Calculated properties

Calculations on the reaction Ru(tmm)(CO)3(g) + Al(C2H5)3(g) → RuAl(s) + 5/2 CH3CCH(g) + 5/4 C2H4(g) + 3 CO(g) + 3 H2(g) (tmm: trimethylenemethane) with r2SCAN+rVV10//rev-vdW-DF2 (remark: this method missed its lab check, putting depositions too far uphill) yield an electronic energy of reaction of 7.93 eV, a thermodynamic driving force as ΔG of reaction at 200 °C, each gas at 1 bar of 1.82 eV, a thermodynamic driving force as ΔG of reaction at 300 °C, each gas at 1 bar of 0.74 eV and a thermodynamic driving force as ΔG of reaction at 400 °C, each gas at 1 bar of -0.33 eV.

With RPBE//rev-vdW-DF2, we obtain for the reaction 1/2 [Al(N(CH3)2)3]2(g) + 1/3 [CuCl]3(g) → Cu(s) + Al(N(CH3)2)2Cl(g) + 1/2 HN(CH3)2(g) + 1/2 CH3NCH2(g) (remark: this method missed its lab check, putting depositions too far uphill) an electronic energy of reaction of -0.09 eV, a thermodynamic driving force as ΔG of reaction at 200 °C, each gas at 1 bar of -1.18 eV, a thermodynamic driving force as ΔG of reaction at 300 °C, each gas at 1 bar of -1.39 eV and a thermodynamic driving force as ΔG of reaction at 400 °C, each gas at 1 bar of -1.60 eV.

Calculations on the reaction MoO2(acac)2(g) + Al(CH3)3(g) → Mo(s) + Al(acac)(CH3)2(g) + 1/2 CH3C(O)CHCCH2(g) + 7/2 HCHO(g) (acac: acetylacetonate) with rev-vdW-DF2 (remark: this method missed its lab check, putting depositions too far uphill) yield an electronic energy of reaction of 4.21 eV, a thermodynamic driving force as ΔG of reaction at 200 °C, each gas at 1 bar of 1.68 eV, a thermodynamic driving force as ΔG of reaction at 300 °C, each gas at 1 bar of 1.22 eV and a thermodynamic driving force as ΔG of reaction at 400 °C, each gas at 1 bar of 0.76 eV.

With rev-vdW-DF2, we obtain for the reaction TiBr4(gas) + 4 SiH3CH3(gas) ⟶ TiSi2(solid) + 2 SiBr2(gas) + 4 H2(gas) + 4 CH4(gas) (remark: this method missed its lab check, putting depositions too far uphill) an electronic energy of reaction of 1.39 eV, a thermodynamic driving force as ΔG of reaction at 200 °C, each gas at 1 bar of -1.31 eV, a thermodynamic driving force as ΔG of reaction at 300 °C, each gas at 1 bar of -1.86 eV and a thermodynamic driving force as ΔG of reaction at 400 °C, each gas at 1 bar of -2.42 eV.

Calculations on the reaction Ru(C6H6)(chd)(g) + 3 [AlH(CH3)2]2(g) → RuAl6(s) + 2 C6H6(g) + H2(g) + 6 CH3(g) + 6 CH4(g) (chd: 1,3-cyclohexadiene) with r2SCAN+rVV10//rev-vdW-DF2 (remark: this method missed its lab check, putting depositions too far uphill) yield an electronic energy of reaction of 4.31 eV, a thermodynamic driving force as ΔG of reaction at 200 °C, each gas at 1 bar of -2.59 eV, a thermodynamic driving force as ΔG of reaction at 300 °C, each gas at 1 bar of -3.93 eV and a thermodynamic driving force as ΔG of reaction at 400 °C, each gas at 1 bar of -5.25 eV.

With rev-vdW-DF2, we obtain for the reaction 3 Al(CH3CH(CH2)CH3)3(g) + Ni(CH2CHCH2)2(g) → NiAl(s) + 2 Al(CH3CH(CH2)CH3)2(CH2CHCH2)(g) + 5 CH3C(CH2)CH3(g) + 5/2 H2(g) (remark: this method missed its lab check, putting depositions too far uphill) an electronic energy of reaction of 1.39 eV, a thermodynamic driving force as ΔG of reaction at 200 °C, each gas at 1 bar of -3.18 eV, a thermodynamic driving force as ΔG of reaction at 300 °C, each gas at 1 bar of -4.00 eV and a thermodynamic driving force as ΔG of reaction at 400 °C, each gas at 1 bar of -4.82 eV.

With r2SCAN+rVV10//rev-vdW-DF2, we obtain for the overall reaction ZrBr4 (g) + 2SiHCl3 (g) + 4H2 (g) → ZrSi2 (s) + 4HBr (g) + 6HCl (g) (remark: this method missed its lab check, putting depositions too far uphill) an electronic energy of reaction of 8.56 eV, a thermodynamic driving force as ΔG of reaction at 200 °C, each gas at 1 bar of 6.53 eV, a thermodynamic driving force as ΔG of reaction at 300 °C, each gas at 1 bar of 6.12 eV and a thermodynamic driving force as ΔG of reaction at 400 °C, each gas at 1 bar of 5.72 eV.

Calculations on the reaction Ru(hfac)2(CO)2(g) + 7/9 (CH3)3CNH2(g) → Ru(s) + 4 CF3CHO(g) + 13/9 CH3CCH(g) + 7/9 HCN(g) + 2 CO(g) (hfac: hexafluoroacetylacetonate) with RPBE//rev-vdW-DF2 (remark: this method missed its lab check, putting depositions too far uphill) yield an electronic energy of reaction of 7.06 eV, a thermodynamic driving force as ΔG of reaction at 200 °C, each gas at 1 bar of 0.78 eV, a thermodynamic driving force as ΔG of reaction at 300 °C, each gas at 1 bar of -0.40 eV and a thermodynamic driving force as ΔG of reaction at 400 °C, each gas at 1 bar of -1.56 eV.

With rev-vdW-DF2, we obtain for the reaction RhF6(g) + 2 Al(CH3)2Cl(g) + 3 H2(g) → RhAl(s) + Al(CH3)Cl2(g) + 3 CH3(g) + 6 HF(g) (remark: this method missed its lab check, putting depositions too far uphill) an electronic energy of reaction of -3.87 eV, a thermodynamic driving force as ΔG of reaction at 200 °C, each gas at 1 bar of -6.49 eV, a thermodynamic driving force as ΔG of reaction at 300 °C, each gas at 1 bar of -7.06 eV and a thermodynamic driving force as ΔG of reaction at 400 °C, each gas at 1 bar of -7.62 eV.

Calculations on the reaction MoH2Cp2(g) + 4 SiCl4(g) + 4 H2(g) → MoSi2(s) + 2 cyclo[CH(SiCl3)CHCHCHCH](g) + 10 HCl(g) with RPBE//rev-vdW-DF2 (remark: this method missed its lab check, putting depositions too far uphill) yield an electronic energy of reaction of 5.51 eV, a thermodynamic driving force as ΔG of reaction at 200 °C, each gas at 1 bar of 3.03 eV, a thermodynamic driving force as ΔG of reaction at 300 °C, each gas at 1 bar of 2.51 eV and a thermodynamic driving force as ΔG of reaction at 400 °C, each gas at 1 bar of 2.00 eV.

Calculations on the reaction Ir(cod)Cp(g) + 2 chd(g) → Ir(s) + 3 C6H6(g) + 7/2 C2H2(g) + 4 H2(g) (chd: 1,3-cyclohexadiene, cod: 1,5-cyclooctadiene) with rev-vdW-DF2 (remark: this method missed its lab check, putting depositions too far uphill) yield an electronic energy of reaction of 7.41 eV, a thermodynamic driving force as ΔG of reaction at 200 °C, each gas at 1 bar of 1.00 eV, a thermodynamic driving force as ΔG of reaction at 300 °C, each gas at 1 bar of -0.10 eV and a thermodynamic driving force as ΔG of reaction at 400 °C, each gas at 1 bar of -1.21 eV.

Calculations on the reaction 12/13 ZrAl3(s) + AlH3(N(CH3)3)(g) → 9/13 Al4C3(s) + AlN(s) + 12/13 ZrC(s) + 6 H2(g) with RPBE//rev-vdW-DF2 (remark: this method missed its lab check, putting depositions too far uphill) yield an electronic energy of reaction of -1.30 eV, a thermodynamic driving force as ΔG of reaction at 200 °C, each gas at 1 bar of -4.87 eV, a thermodynamic driving force as ΔG of reaction at 300 °C, each gas at 1 bar of -5.40 eV and a thermodynamic driving force as ΔG of reaction at 400 °C, each gas at 1 bar of -5.94 eV.

With RPBE//rev-vdW-DF2, we obtain for the reaction Rh(hfac)(CO)2(g) + 5/2 H2(g) + 5 O2(g) → Rh(s) + 7 CO2(g) + 6 HF(g) (hfac: hexafluoroacetylacetonate) (remark: this method missed its lab check, putting depositions too far uphill) an electronic energy of reaction of -25.01 eV, a thermodynamic driving force as ΔG of reaction at 200 °C, each gas at 1 bar of -27.75 eV, a thermodynamic driving force as ΔG of reaction at 300 °C, each gas at 1 bar of -28.38 eV and a thermodynamic driving force as ΔG of reaction at 400 °C, each gas at 1 bar of -29.01 eV.

With RPBE//rev-vdW-DF2, we obtain for the reaction 2 Co(CO)3(NO)(g) + SiHCl3(g) + 3 H2(g) → Co2Si(s) + 6 CO(g) + N2(g) + 3 HCl(g) + 2 H2O(g) (remark: this method missed its lab check, putting depositions too far uphill) an electronic energy of reaction of 1.41 eV, a thermodynamic driving force as ΔG of reaction at 200 °C, each gas at 1 bar of -2.69 eV, a thermodynamic driving force as ΔG of reaction at 300 °C, each gas at 1 bar of -3.53 eV and a thermodynamic driving force as ΔG of reaction at 400 °C, each gas at 1 bar of -4.36 eV.

With optB88-vdW//rev-vdW-DF2, we obtain for the reaction Ti(N(CH3)2)4(g) + 9/4 [AlH(CH3)2]2(g) → Al3Ti(s) + 3/2 Al(CH3)3(g) + 4 CH3NCH2(g) + 2 H2(g) + 9/2 CH4(g) (remark: this method missed its lab check, putting depositions too far uphill) an electronic energy of reaction of 4.14 eV, a thermodynamic driving force as ΔG of reaction at 200 °C, each gas at 1 bar of -1.65 eV, a thermodynamic driving force as ΔG of reaction at 300 °C, each gas at 1 bar of -2.76 eV and a thermodynamic driving force as ΔG of reaction at 400 °C, each gas at 1 bar of -3.86 eV.

Calculations on the reaction Co(acac)3(g) + 2/3 Si3H8(g) → CoSi2(s) + 3 CH3CCH(g) + 6 CO(g) + 43/6 H2(g) (acac: acetylacetonate) with RPBE//rev-vdW-DF2 (remark: this method missed its lab check, putting depositions too far uphill) yield an electronic energy of reaction of 10.68 eV, a thermodynamic driving force as ΔG of reaction at 200 °C, each gas at 1 bar of -1.12 eV, a thermodynamic driving force as ΔG of reaction at 300 °C, each gas at 1 bar of -3.21 eV and a thermodynamic driving force as ΔG of reaction at 400 °C, each gas at 1 bar of -5.29 eV.

Calculations on the reaction 5 Ni(tmeda)Cl2(g) + 13/2 [Al(N(CH3)2)3]2(g) → Ni5Al3(s) + 10 Al(N(CH3)2)2Cl(g) + 5 tmeda(g) + 19 CH3NCH2(g) + 19/2 H2(g) (tmeda: tetramethylethylenediamine) with RPBE//rev-vdW-DF2 (remark: this method missed its lab check, putting depositions too far uphill) yield an electronic energy of reaction of 13.85 eV, a thermodynamic driving force as ΔG of reaction at 200 °C, each gas at 1 bar of -16.49 eV, a thermodynamic driving force as ΔG of reaction at 300 °C, each gas at 1 bar of -21.92 eV and a thermodynamic driving force as ΔG of reaction at 400 °C, each gas at 1 bar of -27.35 eV.

With optB88-vdW//rev-vdW-DF2, we obtain for the reaction 3 WOF4(g) + 3/4 (CH3)3CNH2(g) → W(s) + 2 WF6(g) + 3 CO(g) + 33/8 H2(g) + 3/8 N2(g) (remark: this method missed its lab check, putting depositions too far uphill) an electronic energy of reaction of 7.58 eV, a thermodynamic driving force as ΔG of reaction at 200 °C, each gas at 1 bar of 3.07 eV, a thermodynamic driving force as ΔG of reaction at 300 °C, each gas at 1 bar of 2.33 eV and a thermodynamic driving force as ΔG of reaction at 400 °C, each gas at 1 bar of 1.59 eV.

With optB88-vdW//rev-vdW-DF2, we obtain for the reaction HfBr4(g) + 2 Si2H6(g) → HfSi2(s) + 2 SiBr2(g) + 6 H2(g) (remark: this method missed its lab check, putting depositions too far uphill) an electronic energy of reaction of 3.20 eV, a thermodynamic driving force as ΔG of reaction at 200 °C, each gas at 1 bar of 0.23 eV, a thermodynamic driving force as ΔG of reaction at 300 °C, each gas at 1 bar of -0.32 eV and a thermodynamic driving force as ΔG of reaction at 400 °C, each gas at 1 bar of -0.88 eV.

Calculations on the reaction 5/3 Al(CH3CH(CH2)CH3)3(g) + Co(tmeda)Cl2(g) → CoAl(s) + 2/3 AlCl3(g) + tmeda(g) + 5 CH3C(CH2)CH3(g) + 5/2 H2(g) (tmeda: tetramethylethylenediamine) with rev-vdW-DF2 (remark: this method missed its lab check, putting depositions too far uphill) yield an electronic energy of reaction of 0.84 eV, a thermodynamic driving force as ΔG of reaction at 200 °C, each gas at 1 bar of -4.46 eV, a thermodynamic driving force as ΔG of reaction at 300 °C, each gas at 1 bar of -5.39 eV and a thermodynamic driving force as ΔG of reaction at 400 °C, each gas at 1 bar of -6.33 eV.

With RPBE//rev-vdW-DF2, we obtain for the reaction NbH3Cp2(g) + 13/3 SiH2I2(g) → NbSi2(s) + cyclo[CH(SiH3)CHCHCHCH](g) + 5/3 CH3CCH(g) + 4/3 SiI2(g) + 1/2 H2(g) + 6 HI(g) (remark: this method missed its lab check, putting depositions too far uphill) an electronic energy of reaction of 6.41 eV, a thermodynamic driving force as ΔG of reaction at 200 °C, each gas at 1 bar of 2.51 eV, a thermodynamic driving force as ΔG of reaction at 300 °C, each gas at 1 bar of 1.76 eV and a thermodynamic driving force as ΔG of reaction at 400 °C, each gas at 1 bar of 1.01 eV.

Calculations on the reaction Ni(tmeda)Cl2(g) + 1/2 Si2H6(g) → Ni(s) + tmeda(g) + SiCl2(g) + 3/2 H2(g) (tmeda: tetramethylethylenediamine) with r2SCAN+rVV10//rev-vdW-DF2 (remark: this method missed its lab check, putting depositions too far uphill) yield an electronic energy of reaction of 1.44 eV, a thermodynamic driving force as ΔG of reaction at 200 °C, each gas at 1 bar of -0.21 eV, a thermodynamic driving force as ΔG of reaction at 300 °C, each gas at 1 bar of -0.51 eV and a thermodynamic driving force as ΔG of reaction at 400 °C, each gas at 1 bar of -0.81 eV.

With r2SCAN+rVV10//rev-vdW-DF2, we obtain for the reaction Pt(MeCp)(CH3)3(g) + 18 N2O(g) → Pt(s) + 9 CO2(g) + 8 H2(g) + 18 N2(g) (remark: this method missed its lab check, putting depositions too far uphill) an electronic energy of reaction of -42.02 eV, a thermodynamic driving force as ΔG of reaction at 200 °C, each gas at 1 bar of -54.40 eV, a thermodynamic driving force as ΔG of reaction at 300 °C, each gas at 1 bar of -56.52 eV and a thermodynamic driving force as ΔG of reaction at 400 °C, each gas at 1 bar of -58.70 eV.

Calculations on the reaction HfBr4(g) + SiCl4(g) + 4 H2(g) → HfSi(s) + 4 HBr(g) + 4 HCl(g) with rev-vdW-DF2 (remark: this method missed its lab check, putting depositions too far uphill) yield an electronic energy of reaction of 6.85 eV, a thermodynamic driving force as ΔG of reaction at 200 °C, each gas at 1 bar of 5.35 eV, a thermodynamic driving force as ΔG of reaction at 300 °C, each gas at 1 bar of 5.04 eV and a thermodynamic driving force as ΔG of reaction at 400 °C, each gas at 1 bar of 4.75 eV.